{"formula": "cleavage of the Si–N bond of the silicon nitride cluster model SiF₃-NHSiH₃ by HF in aqueous solution", "case": "no extra explicit H2O, [etchant] = 1 M, associative mechanism", "xc": "ωB97M-V/C-PCM//B3LYP-D4", "remark": "this method missed its lab check; ωB97M-V's Si-N barriers are far below those from measured etch rates", "ΔG‡ at 25 °C (maximum rise in G from the reactants or any prior minimum) [kJ/mol]": 85.9, "per-bond log10 TST rate (rate in s⁻¹) for 1 M etchant at T = 25 °C": -2.2}
{"formula": "tetragonal HfO₂", "case": "point defect Cd_Hf", "xc": "DD-RSH-CAM", "(0/-2) transition level above the valence band [eV]": 2.22, "(0/-2) transition level below the conduction band [eV]": 5.13}
{"formula": "PtSe₂/Al₂Se₃ heterobilayer with polar α-In₂Se₃-type Al₂Se₃", "case": "1×1 on 1×1 unit cells, polar layer strained to match, value with its dipole toward PtSe₂ minus value with it pointing away", "xc": "r2SCAN+rVV10", "remark": "not checked against measurements", "area-normalized energy change [meV/Å²]": 0.22, "ESP step change (top-side vacuum minus bottom-side vacuum) [V]": 3.973, "Δ[E_CBM(PtSe₂) − E_CBM(polar layer)] [eV]": -1.983, "change in the average electrostatic potential at the PtSe₂ atoms relative to that at the polar-layer atoms [V]": 1.986}
{"formula": "H-passivated InN(0001), except at the reaction site", "case": "reaction NH2* + H* → NH3(g) (recombinative desorption) at two neighbouring top atoms (In-NH2 and In-H), 0.75 ML H coverage, 1.30 nm² surface cell", "xc": "r2SCAN+rVV10", "remark": "not checked against measurements; a structure isn't fully relaxed; its electronic state is in doubt; the surface rearranged as it relaxed", "pre-desorption reaction energy (to adsorbed products) [eV]": -0.15, "desorption energy of the gaseous product [eV]": 1.47}
{"formula": "reactant complex of the gas-phase abstraction Rh(Me-amd)(CO)2 + Br → Rh(CH3NC(CH2)NCH3)(CO)2 + HBr", "case": "doublet; Me-amd: N,N'-dimethylacetamidinate", "xc": "ωB97M-V//ωB97X-D3(BJ)", "remark": "not checked against measurements", "ΔH_298 with respect to the isolated reactants [kJ/mol]": -140.9}
{"formula": "the third transition state in the aqueous cleavage of the Si-N bond of Si(NH2)2(OH)-NH2 (a cluster model of silicon nitride) by OH⁻ with N(CH3)4⁺", "case": "3 further explicit waters, etchant at 1 mol/L, its parts already together, associative path; at this point: Si-N breaks and H transfer", "xc": "B3LYP-D4/C-PCM", "Si–N distance to the leaving group [Å]": 2.207, "magnitude of the imaginary vibrational frequency [cm⁻¹]": 504}
{"formula": "α-cristobalite SiO2(101) with 4.9 single silanols per nm²", "case": "C atom (in C2H4Ga; bonded to 2 H, C and Ga; one of 2 alike) of the adsorbed product of the step O-GaEt2* → O-Ga(CH2CH2)* + C2H6 (earlier: GaEt3 binds at O-H and loses Et as C2H6), coverage 0.61 per nm²", "xc": "r2SCAN on r2SCAN+rVV10 geometries", "remark": "the product may have lower forms", "ground-state QTAIM charge of C [e]": -0.49, "Bader atomic charge q(C) in the core-hole final state, hole charge counted [e]": -1.16, "ΔN_Bader of the adsorbate (core-hole state minus ground state, overestimates charge transfer)": 0.18, "spread of the C 1s initial-state shifts across like atoms (highest minus lowest) [eV]": 0.14}
{"formula": "AlH(CH₃)₂(ads) → Al(CH₃)₂(ads) + H(ads) on Al₃Ti(110) (Al termination, Cl precoverage 10.0 nm⁻²)", "case": "simulation cell of 1.4 nm² in the surface plane", "xc": "optB88-vdW//rev-vdW-DF2", "remark": "the same calculation in rev-vdW-DF2 missed its lab check on clean surfaces' barriers; the layer has a lower arrangement that the search missed; the barrier may be far too high, as the path may not begin at the reactant's lowest pose; the saddle has no imaginary mode on a rigid slab; the surface itself rearranges; may include a further rebuilding of the surface; any barrier to entering the layer is left out", "apparent activation energy relative to the gas-phase reactant [eV]": -1.20}
{"formula": "gas-phase reaction CuCl → Cu + Cl", "xc": "CCSD(T)//PBE0-D3(BJ)", "remark": "the program warned about an electronic state", "molar enthalpy of reaction at 298 K [kJ/mol]": 363.9}
{"formula": "gaseous iPr", "case": "name: isopropyl radical", "xc": "binary-encounter-Bethe (BEB) theory on G0W0 levels//ωB97X-D3(BJ)", "remark": "not checked against measurements", "σ_ion (total, electron impact, 8 eV) [Å²]": 0.0141, "σ_ion (total, electron impact, 10 eV) [Å²]": 0.245, "σ_ion (total, electron impact, 12 eV) [Å²]": 0.459, "σ_ion (total, electron impact, 15 eV) [Å²]": 1.16, "σ_ion (total, electron impact, 20 eV) [Å²]": 3.20, "σ_ion (total, electron impact, 30 eV) [Å²]": 6.21}
{"formula": "alpha-Al2O3", "sg": "R-3c", "case": "Si on Al's site next to Y on Al's site, charge 0, spin 1/2, about C3 symmetry, nucleus: Al with 6 O at 1.77 to 2.11 Å, 2.91 Å from the atom with the most spin, mean of 3 alike", "xc": "HSE06 hybrid DFT", "remark": "this charge is never the stable one; the isotropic part lacks core polarization", "aluminum-27 A-tensor principal value closest to zero [MHz]": -2.76, "aluminum-27 A-tensor principal value ranked second by magnitude [MHz]": -4.15, "principal ²⁷Al hyperfine coupling of largest magnitude [MHz]": -4.73}
{"formula": "Ti on the Si site near the interface of Si₄O₅N₂ on Si(001)", "case": "a-Si₄O₅N₂ side, 1.5 Å from interface 2, local coordination 1 N + 3 O", "xc": "HSE06 hybrid DFT", "remark": "one site in one model; this method missed its lab check", "isotropic 47Ti hyperfine parameter at the most spin-polarized atom in charge state -1 [MHz]": -24.8}